crystal  space group  system  method  remark  ¹H HFC Axx (principal value of smallest magnitude) [MHz]  ¹H principal hyperfine coupling constant (intermediate in magnitude) [MHz]  largest-magnitude principal value of the ¹H hyperfine tensor [MHz]
4H-carborundum  -  B replacing C next to an interstitial H atom, 4H polytype, charge -1, spin 1/2, on the quasi-cubic site of C, about Cs symmetry, nucleus: H with 1 B at 1.31 Å and 2 Si at 1.68 to 1.70 Å, part of the defect and with the most spin  hybrid DFT (HSE06)  this charge is never the stable one  156  159  178
wurtzite aluminium nitride  P6₃mc  N vacancy next to an interstitial H atom, charge +1, spin 1/2, about C1 symmetry, nucleus: H with 2 Al at 1.76 to 1.79 Å, part of the defect, 2.47 Å from the atom with the most spin  hybrid DFT (HSE06)  this charge is never the stable one  121  124  150
wurtzite zinc monoxide  P6₃mc  N replacing O next to an interstitial H atom, charge +1, spin 1/2, about Cs symmetry, nucleus: H with 1 N at 1.03 Å, part of the defect, 1.03 Å from the atom with the most spin  hybrid DFT (HSE06)  -  2.10  -50.8  -92.5
monoclinic hafnium(IV) oxide  -  La replacing Hf next to an interstitial H atom, charge +1, spin 1/2, about C1 symmetry, nucleus: H with 1 O at 0.98 Å, 1 Hf at 2.33 Å and 1 La at 2.85 Å, part of the defect, 3.95 Å from the atom with the most spin  hybrid DFT (HSE06)  -  -0.81  -0.98  1.71
carbon (C)  Fd3̄m  interstitial H atom, charge 0, spin 1/2, about D3d symmetry, nucleus: H with 2 C at 1.13 Å, part of the defect, 1.13 Å from the atom with the most spin  hybrid DFT (HSE06)  -  38.8  -197  -197
indium gallium zinc oxide (InGaZnO₄)  P2/m  Ga vacancy next to an interstitial H atom, Ga and Zn ordered in rows, charge -1, spin 1/2, about C1 symmetry, nucleus: H with 1 O at 0.98 Å, part of the defect, 2.71 Å from the atom with the most spin  hybrid DFT (HSE06)  this charge is never the stable one  -2.42  -3.32  6.04
zinc-blende SiGe  F-43m  P on Si's site next to interstitial H, an ordered alloy, charge +1, spin 1/2, about C3v symmetry, nucleus: H with 1 P at 1.50 Å and 1 Ge at 1.85 Å, part of the defect, 1.85 Å from the atom with the most spin  hybrid DFT (HSE06)  this charge is never the stable one; rough, as it's sensitive to the k-mesh  -13.7  -72.1  -72.1
wurtzite gallium mononitride  P6₃mc  P replacing N next to an interstitial H atom, charge 0, spin 1/2, about Cs symmetry, nucleus: H with 1 P at 1.69 Å, part of the defect and with the most spin  hybrid DFT (HSE06)  this charge is never the stable one  696  699  703